Computed values

formula  symmetry  case  functional  remark  surface energy per unit area [J/m2]
LiGdTe2  R-3m  (0001) surface  DFT-r2SCAN  -  0.22
Ba3Sc(CO3)F7  Cmcm  (131) surface  r2SCAN+rVV10  -  0.64
Fe3GaAl  R-3m  (02-21) surface  DFT-r2SCAN  perhaps lowered by a distortion  1.75
CuAlTeSe  Cc  (11-1) surface  DFT-r2SCAN  -  0.44